Simulation summary

Task: estimate the HSE06 on r2SCAN+rVV10 geometries result for titanium-doped tetragonal-phase Hf0.5Zr0.5O2 (P42/nmc), doping level 12.5% of cation sites (0 GPa, Hf14Zr14Ti4O64 quasirandom supercell, single configuration) (remark: not checked against measurements; the tetragonal cell is distorted, and is tetragonal only on average).
Answer: calculated electronic band gap (counting any defect levels) 4.87 eV

Task: estimate the HSE06-D3//r2SCAN+rVV10 result for MeCHO adsorbed on amorphous Si2N2O with 1.7 NH2, 3.4 OH and 3.4 NH per nm² (coverage 0.85 × 10¹⁴ cm⁻², molecular state) (remark: not checked against measurements; one small patch, and a learned potential made the glass; the surface is metastable, as it has a lower form; at best metastable, as a reacted form is lower in r2SCAN+rVV10).
Answer: adsorption energy (negative if bound) -1.27 eV

Task: estimate the a mean-field microkinetic model on RPBE//rev-vdW-DF2 (worse than guessing on published processes) result for Mo deposition on an Mo(110) substrate by thermal ALD with sequential exposures to Mo(C6H6)(CO)3 and then H2O (doses: 10 Pa for 2 s then 100 Pa for 10 s, with 5 s purges) (remark: this model missed its lab check; the model has no sink for the precursor's carbon, so any that stays limits growth; saturation is unsure, as dense layers rebuild the surface; self-limited growth, with solid Mo2C favoured).
Answer: net Mo atom uptake per ALD cycle at 100 °C 1.2 atoms/nm²

Task: estimate the HSE06 result for an O(i) center in wurtzite GaN in P63mc, hexagonal (N↑ − N↓ equivalent to 1 μB at q = +1 and 0 μB at q = 0) (remark: the same atoms are lower as another defect; such values missed their lab check).
Answer: FWHM at 0 K of the luminescence from electron capture by a centre of charge +1 0.33 eV